At the HSE12s level, Se6 Ta1 Te2 W3 (No. 25) shows a mean density of states in a window of roughly ±0.4 eV centred on EF of 0.180 states/eV per atom.
According to r2SCAN+rVV10, C1 S3 Y4 (No. 139) has a mean density of states in a window of roughly ±0.4 eV centred on EF of 0.285 states/eV per atom.
At the GGA-PBEsol level, the neutral point defect H_i in Co1 Ru1 Si2 Ta2 (No. 166) (24-atom simulation cell) shows a mean density of states in a window of roughly ±0.4 eV centred on EF of 0.653 states/eV per atom.
According to HSE, the neutral point defect Ga_Sn in Ga3 Ni1 Sn2 Y3 (No. 157) (27-atom simulation cell) has a mean density of states in a window of roughly ±0.4 eV centred on EF of 0.382 states/eV per atom.
At the GGA-PBEsol level, a neutral Ag vacancy in MoPt2Ag (P4/mmm) (32-atom cell) shows a mean density of states in a window of roughly ±0.4 eV centred on EF of 0.616 states/eV per atom.
At the r²SCAN level, the neutral point defect V_W in Fe9 Hf1 W2 (No. 166) (36-atom simulation cell) shows a mean density of states in a window of roughly ±0.4 eV centred on EF of 0.669 states/eV per atom, a degree of spin polarisation around EF of 0.24 %, a net spin magnetization integrated over the cell of 59.31 μ_B and a largest local magnetic moment (spin contribution) of 2.587 μ_B.
At the r2SCAN+D3(BJ)-ATM level, the neutral point defect Sc_Y in Pd1 Sc1 Y1 (No. 157) (27-atom simulation cell) shows a mean density of states in a window of roughly ±0.4 eV centred on EF of 0.998 states/eV per atom.
At the optB88-vdW level, the neutral point defect Ge_Pd (4-fold site) in Ca1 Ga1 Ge1 Pd2 (No. 129) (30-atom simulation cell) shows a mean density of states in a window of roughly ±0.4 eV centred on EF of 0.485 states/eV per atom.
According to BEEF-vdW, the point defect Ni_Al (12-fold site) in Al4 Np1 (No. 15) (1-in-24 replacement) (remark: not the ground state) has a mean density of states in a window of roughly ±0.4 eV centred on EF of 1.153 states/eV per atom, a degree of spin polarisation around EF of 59.69 % and a largest local magnetic moment (spin contribution) of 3.717 μ_B.
According to r²SCAN, the point defect As_Bi in Bi1 Pd2 Te3 (No. 164) (1-in-6 replacement) has a mean density of states in a window of roughly ±0.4 eV centred on EF of 0.458 states/eV per atom.
At the HSEsol level, Rh2 Ru1 Zr3 (No. 123) shows a mean density of states in a window of roughly ±0.4 eV centred on EF of 0.606 states/eV per atom.
According to BLYP, Cu5 Pd1 Pt1 (No. 8) has a mean density of states in a window of roughly ±0.4 eV centred on EF of 0.355 states/eV per atom.